DFT results

Calculations on the (100) surface of Cs2NiBr5 (I4mm) (15.0 Å slab) with PBEsol yield an E_vac − E_CBM of 5.47 eV.
With LDA, we obtain for the (001) surface of CsAgTeS3 (P2_1/c) (8.2 Å slab) an E_vac − E_CBM of 3.07 eV.
Calculations on the (100) surface of ordered Rb0.5Li0.5Br (Immm) (4.3 Å slab) with vdW-DF3-opt2 yield an E_vac − E_CBM of 2.19 eV.
Calculations on the (100) surface of MnBiS2Br (C2/m) (12.5 Å slab) with HISS (remark: not the ground state) yield an E_vac − E_CBM of 3.76 eV.
With GAM, we obtain for the (100) surface of GaAl4P2As3 (I-4m2) (4.0 Å slab) an E_vac − E_CBM of 3.33 eV.
Calculations on the (11-20) surface of Mg2PbS3 (P-3m1) (3.8 Å slab) with HLE17 yield an E_vac − E_CBM of 3.66 eV.
Calculations on the (010) surface of double perovskite La2ZnRhO6 (11.3 Å slab) with HSE06 (remark: doubtful: this k-mesh is coarse for a metal) yield an E_vac − E_CBM of 4.73 eV.
Calculations on the (110) surface of Li4UO5 (I4/m) (4.7 Å slab) with r2SCAN+SOC yield an E_vac − E_CBM of 3.07 eV.
Calculations on the (100) surface of BaGaAlTe4 (P4/nbm) (8.4 Å slab) with HSE12 yield an E_vac − E_CBM of 3.43 eV.
Calculations on a freestanding sheet of Ge4SeSTe2 with LDA (remark: doubtful) yield an E_vac − E_CBM of 3.84 eV.
Calculations on a freestanding sheet of InSbO3 with PBEsol yield an E_vac − E_CBM of 2.32 eV.
Calculations on the (101) surface of InGa2Te4 (I-42m) (10.9 Å slab) with r2SCAN+SOC yield an E_vac − E_CBM of 4.74 eV.
With PBEsol, we obtain for the (10-10) surface of wurtzite LiBr (P6_3mc) (3.6 Å slab) an E_vac − E_CBM of 1.86 eV.
Calculations on the (100) surface of SrCaMgAsSb (Cmc21) (9.0 Å film) with LDA yield an E_vac − E_CBM of 3.34 eV.
Calculations on a (001)-oriented film of CdHfF6 (ca. 8 Å thick) with PBEsol yield an E_vac − E_CBM of 4.54 eV.
Calculations on the (001) surface of SnO2 (Pnma) (11.3 Å slab) with vdW-DF2 yield an E_vac − E_CBM of 6.81 eV. Measurements on SnO2 (P42/mnm) find an electron affinity of 4.8 eV.